Simulation summary

| Compound | Symmetry | Case | Method | Remark | Result |
|---|---|---|---|---|---|
| Cu3Au-type La3In | Pm-3m | - | PBE+D3(BJ) | doubtful | Fermi velocity averaged over the Fermi surface 2.996 10⁵ m/s |
| HfZrCl6 | P312 | - | PBE+D3(BJ) | - | calculated bandgap 0.00 eV |
| NaO4I | I41/a | -2.4% uniaxial strain along [110] | HSE06@PBE | - | calculated bandgap 3.96 eV |
| β-molybdenum digermanide | I4/mmm | - | PBE | - | E_form -0.16 eV/atom |